Computed values

Within DFT-PBEsol, ordered Mg0.75Zn0.25Se (R-3m) is found to have a lattice constant a of 3.823 Å, a lattice constant c of 37.45 Å, a density of 4.772 g/cm³, a mean distance to the nearest neighbour of 2.692 Å, a shortest distance from Zn to its first shell of neighbours of 2.657 Å and a longest distance from Zn to its first shell of neighbours of 2.657 Å.

hexagonal vanadium diboride (+1.6% strain applied along the [1-100] axis) was studied in DFT-PBE, where its lattice constant a equals 3.031 Å, its lattice constant c equals 3.019 Å, its density equals 5.064 g/cm³, its mean distance to the nearest neighbour equals 1.924 Å, its shortest distance from B to its first shell of neighbours equals 1.737 Å and its longest distance from B to its first shell of neighbours equals 1.752 Å. Experiment gives unstrained VB2 (P6/mmm) a = 2.998 Å and a density of 5.05 g/cm³.